1. CdSbAsO5 in No. 2: MACE-MPA-0 (machine-learned potential) elastic Debye temperature 285.9 K
2. Ca2PoTe in No. 123: HSE06 elastic Debye temperature 220.0 K